DFT results

[r²SCAN] monoclinic LaSr2SbO6 in P21/c, no. 14, neutral vacant Sr site (VSr), simulation box of 40 atoms: computed largest energy gap near the Fermi level = 4.507 eV, computed HOMO-LUMO gap = 0.000 eV
[r2SCAN+rVV10] orthorhombic PbMn2Sc2Si in Imma, no. 74: density of states within about 0.4 eV of the Fermi energy = 0.560 states/eV per atom, spin polarisation near the Fermi level = -31.04 %, maximum local spin moment = 3.916 Bohr magnetons, energy of mixing ΔE_mix (reference states: ScMnPb and ScMnSi, both in space group P4/nmm) = 72.28 meV per atom
[HSE06] PbCd3Se2Te2 in Pm, neutral Te-on-Cd antisite (site 3 of 3), 32-atom cell: mean outward displacement of first-shell atoms from the defect site = 0.168 Å, maximum displacement of a host atom from its unrelaxed position = 0.571 Å
[vdW-DF3-opt2] Ta2CN in Cmc21, (110) surface, 12.4 Å film (remark: doubtful: it includes the strain energy of another functional's geometry): surface energy per unit area = 3.13 J/m²
[MACE-MPA-0 (machine-learned potential)] monoclinic SnSi3Se8 in C2, no. 5: θ_D from the mean sound velocity = 186.5 K
[SevenNet-l3i5+D3(BJ) (machine-learned potential)] monoclinic UCs2O2Cl4 in C2/m, no. 12, neutral vacant Cs site (VCs), 36-atom simulation cell, with respect to the elemental phases: formation energy E_f = 4.50 eV
[optB88-vdW] hexagonal Fe3Ti3AsP2 in P-62m, no. 189: density of states within about 0.4 eV of the Fermi energy = 0.755 states/eV per atom
[optB86b-vdW] tetragonal SnSc3O in P4/mbm, no. 127: density of states within about 0.2 eV of the Fermi energy = 0.797 states/eV per atom
[HISS] orthorhombic AuLaS2 in Pmma, no. 51: computed E_g = 0.95 eV
[PBEsol] trigonal KGeO6I in P312, no. 149: ΔH_f = -1.18 eV per atom
[TASK] tetragonal Al3Ga4P7 in I-4m2, no. 119: computed largest energy gap near the Fermi level = 2.398 eV, computed HOMO-LUMO gap = 2.398 eV
[r²SCAN] rhombohedral Ga6InP7 in R3m, no. 160, neutral vacant Ga site (VGa) (site 6 of 6), 42-atom simulation cell, with respect to the elemental phases: formation energy E_f = 4.73 eV